Computed values

PET-OMat-S (machine-learned potential) predicts that Pb substituting for Ag (site 1 of 2) in CoAg in P3m1 (1 in 18) has a ΔE_sub of 0.42 eV. AM05 gives As substituting for S in CsCu3S2 in P-3m1 (1 in 12) (remark: doubtful: it includes the strain energy of another functional's geometry) a ΔE_sub of 2.14 eV.